Calculated properties

Within rev-vdW-DF2, the band of the bend of OH bonded to Si (mixed with the rock of CH3 bonded to Si; 2 modes per cell) at the reacting site before the step O-H* + HfCl4 → O-HfCl3* + HCl on SiO2(101) (α-cristobalite) terminated by 2.4 OH and 2.4 trimethylsilyloxy groups per nm² (1.6 nm² per periodic cell) (remark: not checked against measurements; one of several forms of this termination) is found to have an infrared intensity I_⊥ (per cell, field perpendicular to the surface plane) of 200 km/mol.